crystal, space group, case, theory, ε_⊥ (normal to the (0001) plane) [%]
Ni3Pb2S2, R-3m, +3% biaxial strain in the (0001) plane, r2SCAN meta-GGA, -2.223